DFT results

At the PBE+D3(BJ) level, hexagonal ordered GaTe0.5Se0.5 in P-6m2, no. 187 (under 4 GPa pressure) shows a relative volume variation of -9.458 %.
At the PBE level, tetragonal ordered NaPbCl1.5I1.5 in P-4m2, no. 115 (under 1 GPa pressure) shows a relative volume variation of -5.281 %.
According to PBE, rhombohedral BaAl2PbO6 in R32, no. 155 (under 6 GPa pressure) has a relative volume variation of -3.782 %.
According to PBE, ScYAl2O6 in P-3m1 (at 5 GPa) has a relative volume variation of -2.573 %.
At the PBEsol level, CuPt-type In0.5Ga0.5P (under 0.5 GPa pressure) shows a relative volume variation of -0.661 %.
According to rev-vdW-DF2, GeSn2C3 in P3m1 (at 8 GPa) has a relative volume variation of -8.507 %.
According to PBE+D3(BJ), trigonal Te in P3_121, no. 152 (under 4 GPa pressure) has a relative volume variation of -8.420 %.
According to PBEsol, tetragonal AgInV2O6 in P4/mmm, no. 123 (under 16 GPa pressure) has a relative volume variation of -6.448 %.
According to PBEsol, trigonal Cu2CdSnO4 in P-3m1, no. 164 (under 8 GPa pressure) has a relative volume variation of -6.880 %.
At the PBEsol level, rhombohedral TiMo4 in R-3m, no. 166 (under 4 GPa pressure) shows a relative volume variation of -1.785 %.
According to PBEsol, zircon-type BiVO4 (under 9 GPa pressure) has a relative volume variation of -6.157 %.
At the PBEsol level, HfNbO4 in P-4m2 (at 15 GPa) shows a relative volume variation of -6.152 %.